First-principles data

Within r²SCAN, Fe<sub>2</sub>GeN<sub>3</sub> (space group Cmc2<sub>1</sub>) is found to have a density of 5.53 g/cm³, an energy above competing phases of 45 meV/atom, a cohesive energy of 4.70 eV/atom and a states at Fermi level of 0.28 per eV per atom. GdAuBi (space group P6<sub>3</sub>/mmc) was studied in r²SCAN, where its density equals 11.74 g/cm³, its energy above competing phases equals 33 meV/atom, its cohesive energy equals 4.03 eV/atom and its states at Fermi level equals 0.04 per eV per atom.